[RPBE on rescaled r2SCAN geometries] Ir (space group Fm-3m), free-standing 1.16 nm thick (100) film, 6 atomic layers, 300 K, current along [011] (remark: not checked against measurements): conductance per unit width in the ballistic limit (Fermi energy shifted by -0.2 eV) = 26.2 G₀/nm, conductance per unit width in the ballistic limit (Fermi energy shifted by -0.1 eV) = 25.9 G₀/nm, conductance per unit width in the ballistic limit (Fermi energy shifted by +0.1 eV) = 23.9 G₀/nm, conductance per unit width in the ballistic limit (Fermi energy shifted by +0.2 eV) = 23.9 G₀/nm
[DFT (r2SCAN)] RhAl (space group Pm-3m), free-standing 0.63 nm thick (110) film, 3 atomic layers, with 8 N atoms/nm² adsorbed in an ordered layer on the top face, 300 K, current along [1-10] (remark: not checked against measurements; magnetic here, unlike the bulk, perhaps spuriously; functionals differ widely on its moments; the adsorbed layer is unstable against desorbing as molecules): width-normalized ballistic conductance = 4.20 G₀/nm, area-specific ballistic conductance G_bal/A = 0.516 ×10¹⁵ S/m², area-normalized ballistic conductance relative to bulk = 1.25, CRTA conductivity divided by the bulk value at identical τ = 0.719, G↑/(G↑ + G↓) in the ballistic limit (↑ = majority spin) = 38 %, ballistic conductance ratio G/G_clean (same crystallographic direction) = 0.794
[PBEsol on rescaled r2SCAN geometries] Ta (space group Im-3m), suspended (110)-oriented film, 0.23 nm in thickness,, 1 atomic layer, 300 K, current along [1-1-1] (remark: not checked against measurements): conductance per unit width in the ballistic limit (Fermi energy shifted by -0.2 eV) = 7.35 G₀/nm, conductance per unit width in the ballistic limit (Fermi energy shifted by -0.1 eV) = 7.18 G₀/nm, conductance per unit width in the ballistic limit (Fermi energy shifted by +0.1 eV) = 7.48 G₀/nm, conductance per unit width in the ballistic limit (Fermi energy shifted by +0.2 eV) = 7.60 G₀/nm
[RPBE on rescaled r2SCAN geometries] RuAl (space group Pm-3m), suspended (110)-oriented film, 1.9 nm in thickness,, 9 atomic layers, with 7.9 O atoms/nm² adsorbed in an ordered layer on the top face, 300 K, current along [001] (remark: not checked against measurements; functionals differ widely on its moments): width-normalized ballistic conductance = 28.1 G₀/nm, area-specific ballistic conductance G_bal/A = 1.13 ×10¹⁵ S/m², area-normalized ballistic conductance relative to bulk = 0.914, CRTA conductivity divided by the bulk value at identical τ = 0.679, ballistic conductance ratio G/G_clean (same crystallographic direction) = 0.965